Calculated properties

Task: estimate the LAK on r2SCAN geometries result for an O atom (bonded to 2 In and 1 Ga; 2.98 Å from the defect) at interstitial H (charge +1; as a hydroxyl; nearest metals In at 2.6 Å, In at 2.7 Å, Ga at 3.0 Å, Ga at 3.1 Å and Zn at 3.1 Å) in low-density a-InGaZnO4 (ρ = 5.24 g/cm³) (remark: such values missed their lab check; a learned potential made the glass).
Answer: quadrupole coupling C_Q of ¹⁷O 4.52 MHz